LAK ΔSCF on r²SCAN geometries predicts that an In atom (neighbours O at 2.11, 2.16, 2.18, 2.20, 2.26 and 2.31 Å; nearest metal Ga at 3.18 Å) in amorphous InGaZnO4 with a low mass density of 5.53 g cm⁻³ (no defects, quench #3) (remark: not checked against measurements; a learned potential made the glass) has a core-level In 3d binding-energy shift (relative to its element's mean in the defect-free film) of 0.04 eV. r²SCAN ΔSCF gives the nearest metal to an H on metal at an O vacancy holding one H (charge -1; with two electrons trapped on metals) in a-In–Ga–Zn–O with cation ratio In:Ga:Zn = 10:1:1 (remark: not checked against measurements; a learned potential made the glass; without the cell's charged background, about 0.2 eV higher per unit of positive charge; most sites may ionize in a larger cell; some sites include a lasting rearrangement of the glass; most sites are probably less stable than at charge +1) a core-level In 3d binding-energy shift (relative to its element's mean in the defect-free film, mean over 7 sites where that is In) of 0.14 eV, a core-level In 3d binding-energy shift (relative to its element's mean in the defect-free film, lowest of 7 sites where that is In) of -0.02 eV and a core-level In 3d binding-energy shift (relative to its element's mean in the defect-free film, highest of 7 sites where that is In) of 0.37 eV. r²SCAN ΔSCF predicts that an In atom (with a share of the trapped electrons; neighbours O at 2.13, 2.18, 2.25 and 2.30 Å; nearest metal In at 2.84 Å; 4.41 Å from the defect) at interstitial H (charge -1; as a hydroxyl; nearest metals In at 2.4 Å, In at 2.5 Å, In at 2.8 Å, In at 2.9 Å and In at 2.9 Å) in amorphous In-Ga-Zn oxide (In:Ga:Zn = 4:1:1) (remark: not checked against measurements; a learned potential made the glass; it may ionize in a larger cell; metals trap two of the electrons, and in HSE06 such forms are almost never as stable as charge +1; includes a lasting rearrangement of the glass; without the cell's charged background, about 0.2 eV higher per unit of positive charge) has a core-level In 3d binding-energy shift (relative to its element's mean in the defect-free film) of -0.24 eV. r²SCAN ΔSCF gives an In atom (with a share of the trapped electrons; neighbours O at 2.11, 2.13 and 2.17 Å; nearest metal Zn at 2.63 Å; 1.23 Å from the defect) at an O vacancy (charge 0; the missing O was bonded to 1 In and 2 Zn; nearest metals In at 1.2 Å, Zn at 2.3 Å, Zn at 2.4 Å, In at 3.0 Å and Zn at 3.1 Å) in a-In–Ga–Zn–O with cation ratio In:Ga:Zn = 2:1:3 (remark: not checked against measurements; a learned potential made the glass; includes a lasting rearrangement of the glass) a core-level In 3d binding-energy shift (relative to its element's mean in the defect-free film) of -0.03 eV. HSE06 ΔSCF on r²SCAN geometries gives an In atom (neighbours O at 2.03, 2.11, 2.15, 2.27, 2.44 and 2.52 Å; nearest metal Zn at 3.27 Å; 2.04 Å from the defect) at an O vacancy (charge +2; the missing O was bonded to 3 In and 2 Zn; nearest metals In at 2.0 Å, In at 2.4 Å, Zn at 2.5 Å, Zn at 2.7 Å and In at 2.7 Å) in amorphous In-Zn oxide (In:Zn = 1:1) (remark: not checked against measurements; a learned potential made the glass; without the cell's charged background, about 0.2 eV higher per unit of positive charge) a core-level In 3d binding-energy shift (relative to its element's mean in the defect-free film) of 0.29 eV. HSE06 ΔSCF on r²SCAN geometries predicts that an In atom (neighbours O at 2.15, 2.16, 2.20, 2.26 and 2.27 Å; H at 1.78 Å; nearest metal Ga at 3.13 Å; 1.78 Å from the defect) at interstitial H (charge -1; as H on metal; nearest metals In at 1.8 Å, Zn at 1.8 Å, In at 2.8 Å, Zn at 2.8 Å and Zn at 3.0 Å) in a-In–Ga–Zn–O with cation ratio In:Ga:Zn = 3:1:2 (remark: not checked against measurements; a learned potential made the glass; usually not the lowest form at this charge; includes a lasting rearrangement of the glass; without the cell's charged background, about 0.2 eV higher per unit of positive charge) has a core-level In 3d binding-energy shift (relative to its element's mean in the defect-free film) of -0.21 eV. LAK ΔSCF on r²SCAN geometries predicts that an In atom (neighbours O at 2.09, 2.11, 2.16, 2.16, 2.24 and 2.32 Å; nearest metal Ga at 2.91 Å) in a-In–Ga–Zn–O with cation ratio In:Ga:Zn = 1:3:2 (no defects, quench #3) (remark: not checked against measurements; a learned potential made the glass) has a core-level In 3d binding-energy shift (relative to its element's mean in the defect-free film) of -0.23 eV. HSE06 ΔSCF on r²SCAN geometries predicts that an In atom (neighbours O at 2.11, 2.18, 2.24, 2.25 and 2.29 Å; H at 1.87 Å; nearest metal In at 3.07 Å; 1.87 Å from the defect) at an O vacancy holding two H (charge +2; as one H on metal and a hydroxyl; the missing O was bonded to 3 In; nearest metals In at 2.0 Å, In at 2.3 Å, In at 2.6 Å, In at 2.9 Å and In at 3.3 Å) in a-In–Ga–Zn–O with cation ratio In:Ga:Zn = 5:1:6 (remark: not checked against measurements; a learned potential made the glass; without the cell's charged background, about 0.2 eV higher per unit of positive charge) has a core-level In 3d binding-energy shift (relative to its element's mean in the defect-free film) of 0.11 eV. LAK ΔSCF on r²SCAN geometries predicts that an In atom (with a share of the trapped electrons; neighbours O at 2.10, 2.12, 2.18 and 2.30 Å; nearest metal In at 2.87 Å; 5.38 Å from the defect) at interstitial H (charge -1; as a hydroxyl; nearest metals In at 2.6 Å, In at 2.7 Å, In at 3.0 Å, In at 3.1 Å and In at 3.2 Å) in amorphous In2O3 (a-In2O3) (remark: not checked against measurements; a learned potential made the glass; it may ionize in a larger cell; metals trap two of the electrons, and in HSE06 such forms are almost never as stable as charge +1; includes a lasting rearrangement of the glass; without the cell's charged background, about 0.2 eV higher per unit of positive charge) has a core-level In 3d binding-energy shift (relative to its element's mean in the defect-free film) of -0.40 eV. LAK ΔSCF on r²SCAN geometries gives an In atom (with a share of the trapped electrons; neighbours O at 2.09, 2.29, 2.37 and 2.52 Å; nearest metal Zn at 2.97 Å; 1.81 Å from the defect) at an O vacancy (charge 0; the missing O was bonded to 2 In, 1 Ga and 1 Zn; nearest metals Zn at 1.8 Å, In at 1.8 Å, Ga at 2.3 Å, In at 2.6 Å and Zn at 3.3 Å) in a-In–Ga–Zn–O with cation ratio In:Ga:Zn = 1:3:6 (remark: not checked against measurements; a learned potential made the glass; it may ionize in a larger cell) a core-level In 3d binding-energy shift (relative to its element's mean in the defect-free film) of -0.72 eV. LAK ΔSCF on r²SCAN geometries predicts that a metal with a share of the trapped electrons at an O vacancy holding one H (charge -1; with two electrons trapped on metals) in a-In–Ga–Zn–O with cation ratio In:Ga:Zn = 1:1:4 (remark: not checked against measurements; a learned potential made the glass; without the cell's charged background, about 0.2 eV higher per unit of positive charge; most sites may ionize in a larger cell; some sites include a lasting rearrangement of the glass; most sites are probably less stable than at charge +1) has a core-level In 3d binding-energy shift (relative to its element's mean in the defect-free film, mean over 8 sites where that is In) of -0.50 eV, a core-level In 3d binding-energy shift (relative to its element's mean in the defect-free film, lowest of 8 sites where that is In) of -0.97 eV, a core-level In 3d binding-energy shift (relative to its element's mean in the defect-free film, highest of 8 sites where that is In) of -0.01 eV, a core-level Zn 2p binding-energy shift (relative to its element's mean in the defect-free film, mean over 10 sites where that is Zn) of -0.04 eV, a core-level Zn 2p binding-energy shift (relative to its element's mean in the defect-free film, lowest of 10 sites where that is Zn) of -0.34 eV and a core-level Zn 2p binding-energy shift (relative to its element's mean in the defect-free film, highest of 10 sites where that is Zn) of 0.37 eV. HSE06 ΔSCF on r²SCAN geometries gives an In atom (neighbours O at 2.03, 2.09, 2.11, 2.26 and 2.28 Å; nearest metal In at 2.99 Å; 2.39 Å from the defect) at interstitial H (charge +1; as a hydroxyl; nearest metals In at 2.4 Å, Zn at 2.5 Å, In at 2.6 Å, Zn at 2.9 Å and In at 3.2 Å) in amorphous indium-zinc oxide (5:1 In:Zn) (remark: not checked against measurements; a learned potential made the glass; without the cell's charged background, about 0.2 eV higher per unit of positive charge) a core-level In 3d binding-energy shift (relative to its element's mean in the defect-free film) of 0.33 eV. HSE06 ΔSCF on r²SCAN geometries gives an In atom (neighbours O at 2.05, 2.07, 2.17, 2.20 and 2.22 Å; nearest metal Zn at 2.92 Å; 2.39 Å from the defect) at an O vacancy (charge +2; the missing O was bonded to 1 In and 3 Zn; nearest metals Zn at 2.0 Å, Zn at 2.0 Å, Zn at 2.3 Å, In at 2.4 Å and In at 3.3 Å) in a-In–Ga–Zn–O with cation ratio In:Ga:Zn = 1:1:2 (remark: not checked against measurements; a learned potential made the glass; includes a lasting rearrangement of the glass; without the cell's charged background, about 0.2 eV higher per unit of positive charge) a core-level In 3d binding-energy shift (relative to its element's mean in the defect-free film) of 0.48 eV. r²SCAN ΔSCF on HSE06 geometries predicts that an In atom (bonded to 4 O at 2.07 to 2.25 Å; 2.3 Å from the defect's centre; 5.9 Å into the amorphous InGaZnO4 from the interface) at an O vacancy (charge +2; 6.4 Å into the amorphous InGaZnO4 from the interface) in a stack of amorphous Al2O3 film on amorphous InGaZnO4 (remark: atoms' shifts narrowly missed their lab check; one small model of the interface; includes a wider rearrangement of the stack; atoms move off their sites; the defect has rebonded away from its first site) has a core-level In 3d binding-energy shift (relative to the same atom without the defect) of 0.87 eV. HSE06 ΔSCF on r²SCAN geometries gives an In atom (with a share of the trapped electrons; neighbours O at 2.14, 2.15 and 2.24 Å; nearest metal Zn at 2.52 Å; 1.83 Å from the defect) at an O vacancy holding one H (charge -1; as H on metal; the missing O was bonded to 1 In, 1 Ga and 1 Zn; nearest metals Zn at 1.8 Å, In at 1.8 Å, In at 2.8 Å, In at 2.9 Å and Ga at 3.1 Å) in a-In–Ga–Zn–O with cation ratio In:Ga:Zn = 4:2:3 (remark: not checked against measurements; a learned potential made the glass; metals trap two of the electrons, and in HSE06 such forms are almost never as stable as charge +1; without the cell's charged background, about 0.2 eV higher per unit of positive charge) a core-level In 3d binding-energy shift (relative to its element's mean in the defect-free film) of -0.53 eV. LAK ΔSCF on r²SCAN geometries predicts that an In atom (with a share of the trapped electrons; neighbours O at 2.10, 2.11, 2.13 and 2.54 Å; nearest metal In at 2.98 Å; 1.7 Å from the defect) at an O vacancy (charge 0; the missing O was bonded to 4 In; nearest metals In at 1.7 Å, In at 1.9 Å, In at 2.4 Å, In at 2.7 Å and In at 3.6 Å) in amorphous In-Ga-Zn oxide (In:Ga:Zn = 2:1:1) (remark: not checked against measurements; a learned potential made the glass) has a core-level In 3d binding-energy shift (relative to its element's mean in the defect-free film) of -0.36 eV. LAK ΔSCF on r²SCAN geometries gives an In atom (neighbours O at 2.06, 2.11, 2.16, 2.25 and 2.32 Å; H at 1.89 Å; nearest metal In at 3.26 Å; 1.89 Å from the defect) at interstitial H (charge -1; as H on metal; nearest metals In at 1.9 Å, In at 2.0 Å, Ga at 3.0 Å, In at 3.1 Å and In at 3.4 Å) in amorphous In-Ga oxide (In:Ga = 3:1) (remark: not checked against measurements; a learned potential made the glass; usually not the lowest form at this charge; includes a lasting rearrangement of the glass; without the cell's charged background, about 0.2 eV higher per unit of positive charge) a core-level In 3d binding-energy shift (relative to its element's mean in the defect-free film) of -0.54 eV. r²SCAN ΔSCF on HSE06 geometries gives an In atom (bonded to 5 O at 2.09 to 2.21 Å; 2.5 Å from the defect's centre; 3.7 Å into the amorphous InGaZnO4 from the interface) at interstitial H (charge +1; 5.8 Å into the amorphous InGaZnO4 from the interface) in a stack of amorphous HfO2 film on amorphous InGaZnO4 (remark: atoms' shifts narrowly missed their lab check; one small model of the interface; includes a wider rearrangement of the stack) a core-level In 3d binding-energy shift (relative to the mean line inside the amorphous InGaZnO4 without the defect) of 0.40 eV. LAK ΔSCF on r²SCAN geometries predicts that an In atom (neighbours O at 2.09, 2.18, 2.20, 2.22, 2.24 and 2.25 Å; nearest metal Zn at 2.79 Å) in amorphous indium-zinc oxide (1:5 In:Zn) (no defects, quench #1) (remark: not checked against measurements; a learned potential made the glass) has a core-level In 3d binding-energy shift (relative to its element's mean in the defect-free film) of -0.30 eV. r²SCAN ΔSCF predicts that an In atom (with a share of the trapped electrons; neighbours O at 2.13, 2.23, 2.29, 2.31 and 2.50 Å; nearest metal In at 2.98 Å; 1.99 Å from the defect) at an O vacancy (charge 0; the missing O was bonded to 2 In, 1 Ga and 1 Zn; nearest metals In at 1.6 Å, In at 2.0 Å, Zn at 2.5 Å, Ga at 2.8 Å and Zn at 3.6 Å) in a-In–Ga–Zn–O with cation ratio In:Ga:Zn = 5:1:3 (remark: not checked against measurements; a learned potential made the glass) has a core-level In 3d binding-energy shift (relative to its element's mean in the defect-free film) of -0.08 eV. LAK ΔSCF on r²SCAN geometries gives an In atom (neighbours O at 2.05, 2.05, 2.22, 2.27 and 2.27 Å; nearest metal Ga at 3.02 Å) in amorphous indium-gallium oxide (1:2 In:Ga) (no defects, quench #2) (remark: not checked against measurements; a learned potential made the glass) a core-level In 3d binding-energy shift (relative to its element's mean in the defect-free film) of 0.17 eV.